With r2SCAN, we obtain for an I interstitial defect in TaN (tantalum nitride) (space group P-6m2) (kick-out configuration with I on the N site, in equilibrium with 1 bar I2, provided no compound precipitates) (remark: not checked against measurements; the small cell strains the interstitial, raising its energy) a log₁₀ solubility of I (I/host atomic ratio) at 100 °C of -222.9, a log₁₀ solubility of I (I/host atomic ratio) at 400 °C of -125.9 and a log₁₀ solubility of I (I/host atomic ratio) at 800 °C of -80.9.
Calculations on the I–vacancy complex in Pd (palladium) (space group Fm-3m) (equilibrated vacancies, P_HI = P_H₂ = 1 bar, provided no compound phase forms) with r2SCAN (remark: not checked against measurements; run without spin, though r2SCAN would give the crystal moments) yield a log₁₀ solubility of I (I/host atomic ratio) at 100 °C of -13.8, a log₁₀ solubility of I (I/host atomic ratio) at 400 °C of -9.7 and a log₁₀ solubility of I (I/host atomic ratio) at 800 °C of -7.7.
With RPBE on rescaled r2SCAN geometries, we obtain for an I interstitial defect in Mo (molybdenum) (space group Im-3m) (HI and H₂ partial pressures of 1 bar each, compound formation neglected) (remark: not checked against measurements; the small cell strains the interstitial, raising its energy) a log₁₀ solubility of I (I/host atomic ratio) at 100 °C of -149.8, a log₁₀ solubility of I (I/host atomic ratio) at 400 °C of -85.2 and a log₁₀ solubility of I (I/host atomic ratio) at 800 °C of -55.1.
With PBEsol on rescaled r2SCAN geometries, we obtain for an I interstitial defect in OsAl (space group Pm-3m) (kick-out configuration with I on the Al site, in equilibrium with 1 bar I2, provided no compound precipitates) (remark: not checked against measurements; the lowest interstitial has a host atom off its site, which may take a high barrier to reach; the small cell strains the interstitial, raising its energy) a log₁₀ solubility of I (I/host atomic ratio) at 100 °C of -135.4, a log₁₀ solubility of I (I/host atomic ratio) at 400 °C of -77.0 and a log₁₀ solubility of I (I/host atomic ratio) at 800 °C of -49.9.